| Compound | Symmetry | Functional | Remark | Surface energy [J/m2] |
|---|---|---|---|---|
| (0001)-oriented Mo$_3$Al$_3$TlO$_{11}$ surface | P6$_3$mc | r²SCAN | may be polar | 0.99 |